Calculated properties

Within HSE06, O on Sb's site in hexagonal Rb3Sb (P63/mmc) is found to have a trap level Et − Ev (+/0) of 0.63 eV and a donor ionization energy (+/0) of 0.02 eV.

A magnesium vacancy in CdHg₂MgTe₄ (I4̄2m) was studied in DD-RSH-CAM, where its trap level Et − Ev (3+/2+) equals 0.03 eV, its trap depth Ec − Et (3+/2+) equals 1.39 eV, its trap level Et − Ev (2+/0) equals 0.37 eV, its trap depth Ec − Et (2+/0) equals 1.06 eV, its trap level Et − Ev (0/2-) equals 0.64 eV and its trap depth Ec − Et (0/2-) equals 0.78 eV.

Within DD-RSH-CAM, an interstitial hydrogen atom in InGeO₃ (P3̄1m) is found to have a trap level Et − Ev (+/0) of 4.04 eV and a donor ionization energy (+/0) of 0.05 eV.

Ag vacancy in Ag3BO3 (R-3c) was studied in r²SCAN with HSE06 band edges (remark: further charges may be stable), where its acceptor ionization energy (0/-) equals 0.81 eV and its trap depth Ec − Et (0/-) equals 1.40 eV.

Within r²SCAN+rVV10 with HSE06 band edges, N on Se's site in Zn2SnSe4 (I-4) (remark: further charges may be stable) is found to have an acceptor ionization energy (0/-) of 0.70 eV and a trap depth Ec − Et (0/-) of 1.07 eV.

Within HSE06, Cl on O's site in scheelite-type CaMoO4 (I41/a) (remark: further charges may be stable) is found to have a trap level Et − Ev (+/0) of 3.16 eV and a donor ionization energy (+/0) of 1.90 eV.

Ba vacancy in Ba2MgSi2O7 (C2/c) was studied in r²SCAN with HSE06 band edges (remark: further charges may be stable), where its trap level Et − Ev (-/2-) equals 2.22 eV and its trap depth Ec − Et (-/2-) equals 4.03 eV.

Within r²SCAN+rVV10 with HSE06 band edges, an interstitial hydrogen atom in palladium thiophosphate (P3̄m1) (remark: further charges may be stable) is found to have a trap level Et − Ev (+/-) of 1.79 eV and a trap depth Ec − Et (+/-) of 0.80 eV.

Within r²SCAN with HSE06 band edges, a magnesium antisite on the gallium site in GaMg₂SbN₄ (Pmn2₁) (remark: further charges may be stable) is found to have an acceptor ionization energy (0/-) of 0.72 eV and a trap depth Ec − Et (0/-) of 1.92 eV.

Within HSE06, Zr on Ba's site in cubic BaZrO3 (Pm-3m) (remark: further charges may be stable) is found to have a trap level Et − Ev (2+/+) of 3.92 eV and a trap depth Ec − Et (2+/+) of 0.76 eV.

Within r²SCAN with HSE06 band edges, N on W's site in Mg3WN4 (Pmn21) is found to have a trap level Et − Ev (3+/2+) of 0.99 eV, a trap depth Ec − Et (3+/2+) of 3.84 eV, an acceptor ionization energy (0/-) of 2.61 eV and a trap depth Ec − Et (0/-) of 2.21 eV.

Within HSE06, a complex of a sulfur vacancy and substitutional phosphorus on the sulfur site in 2H-molybdenum disulfide is found to have an acceptor ionization energy (0/-) of 0.12 eV and a trap depth Ec − Et (0/-) of 1.31 eV.

Within r²SCAN with HSE06 band edges, substitutional nickel on the zinc site in AlZnAsSe (R3m) is found to have an acceptor ionization energy (0/-) of 1.44 eV and a trap depth Ec − Et (0/-) of 0.98 eV.

Within HSE06, O vacancy in ScTaO4 (Pnc2) (site 4c at 0.19 0.21 0.29) (remark: further charges may be stable) is found to have a trap level Et − Ev (2+/+) of 3.71 eV, a trap depth Ec − Et (2+/+) of 1.53 eV, a trap level Et − Ev (+/0) of 4.31 eV and a donor ionization energy (+/0) of 0.93 eV.

Substitutional antimony on the tellurium site in TeSe₂ (R3̄m) was studied in r²SCAN+rVV10 with HSE06 band edges (remark: further charges may be stable), where its trap level Et − Ev (+/-) equals 0.25 eV and its trap depth Ec − Et (+/-) equals 0.15 eV.

Substitutional zinc on the scandium site in scandium(III) telluride (Fddd) (site 16g at 0.12 0.12 0.04) was studied in r²SCAN+rVV10 with HSE06 band edges, where its acceptor ionization energy (0/-) equals 0.01 eV and its trap depth Ec − Et (0/-) equals 0.59 eV.

Within r²SCAN with HSE06 band edges, substitutional nitrogen on the sulfur site in spinel Sc₂ZnS₄ is found to have a trap level Et − Ev (+/-) of 0.23 eV and a trap depth Ec − Et (+/-) of 1.34 eV.

Within r²SCAN with HSE06 band edges, a dysprosium vacancy in DyLi₃Sb₂ (P3̄m1) (remark: further charges may be stable; 4f levels left out) is found to have an acceptor ionization energy (0/-) of 0.01 eV, a trap depth Ec − Et (0/-) of 0.12 eV, a trap level Et − Ev (-/2-) of 0.02 eV, a trap depth Ec − Et (-/2-) of 0.10 eV, a trap level Et − Ev (2-/3-) of 0.04 eV and a trap depth Ec − Et (2-/3-) of 0.08 eV.

Within HSE06, Al on Ge's site in CaGe4O9 (C2) (site 4c at 0.22 0.29 0.32) is found to have an acceptor ionization energy (0/-) of 1.09 eV and a trap depth Ec − Et (0/-) of 4.07 eV.

A sulfur vacancy in α-zinc thioaluminate was studied in DD-RSH-CAM (remark: further charges may be stable), where its trap level Et − Ev (2+/0) equals 2.41 eV and its trap depth Ec − Et (2+/0) equals 1.45 eV.

Within HSE06, a selenium vacancy in Tb₃ONSe₂ (C2/m) (site 4i at 0.37 0 0.53) (remark: further charges may be stable; 4f levels left out) is found to have a trap level Et − Ev (2+/+) of 1.69 eV, a trap depth Ec − Et (2+/+) of 1.24 eV, a trap level Et − Ev (+/0) of 2.39 eV and a donor ionization energy (+/0) of 0.54 eV.

Substitutional chromium on the vanadium site in monazite-type lanthanum vanadate was studied in r²SCAN with HSE06 band edges (remark: Its formation energy is below zero at every Fermi level, so either the crystal takes up this defect in bulk, or a competing phase that would limit it isn't listed), where its trap level Et − Ev (+/0) equals 2.85 eV, its donor ionization energy (+/0) equals 2.30 eV, its acceptor ionization energy (0/-) equals 3.44 eV and its trap depth Ec − Et (0/-) equals 1.72 eV.

Within r²SCAN with HSE06 band edges, substitutional copper on the zinc site in zinc blende ZnS (F4̄3m) (remark: further charges may be stable) is found to have an acceptor ionization energy (0/-) of 1.51 eV and a trap depth Ec − Et (0/-) of 1.86 eV. When ZnS (zinc blende, F-43m) is measured, the defect level above the valence band is 1.2 eV (for Cu, acceptor).

Within HSE06, substitutional aluminum on the germanium site in K₂GeSe₃ (P1̄) (remark: further charges may be stable) is found to have a trap level Et − Ev (+/0) of 0.64 eV, a donor ionization energy (+/0) of 2.02 eV, an acceptor ionization energy (0/-) of 0.69 eV and a trap depth Ec − Et (0/-) of 1.97 eV.